Simulation summary

Task: estimate the r2SCAN result for Heusler LiAg2In.
Answer: phonon-limited resistivity at 300 K 7.6 μΩ cm